First-principles data

## TiPd8Sb2 (space group C2/m)
DFT (r2SCAN) results
Re ε_r at 633 nm wavelength: 0.96
dielectric loss factor ε″ at 633 nm wavelength: 27

## ordered Ag₃In₀.₂₅Al₀.₇₅ (space group P4/mmm, tetragonal)
DFT (r2SCAN) results
electron occupation of the 4d subshell per silver atom: 9.8
band center ε_4d − E_F of occupied Ag states: -5.25 eV
electron occupation of the 5s subshell per indium atom: 1.4
band center ε_5s − E_F of occupied In states: -6.06 eV
electron occupation of the 5p subshell per indium atom: 2.6
band center ε_5p − E_F of occupied In states: -3.41 eV

## YBi₁₅Ti₁₂O₄₈ (space group P1, triclinic)
r2SCAN shifted to the HSE06 gap results
long-wavelength refractive index: 2.36
electronic dielectric constant: 5.57
index of refraction n for 589 nm light: 2.44
Δn (long-wavelength limit): 0.050
birefringence at 589 nm: 0.060
Abbe number V_d: 23

## Na₄Ac₃SbS₈ (space group R3̄m, rhombohedral)
r2SCAN+rVV10 results
cell volume per atom: 26 Å³ per atom